{"formula": "orthorhombic Sb2SSeI2", "sg": "Pmn2_1, orthorhombic", "case": "neutral lithium interstitial, vs. pure elements, 24 atoms/cell", "xc": "PBEsol+D3", "remark": "doubtful: it includes the strain energy of another functional's geometry", "formation energy [eV]": -0.87}
{"formula": "low kalsilite (KAlSiO4)", "xc": "HSE06@PBE", "theoretical largest gap near EF [eV]": 6.324, "theoretical ε(lowest unoccupied) − ε(highest occupied) [eV]": 6.324}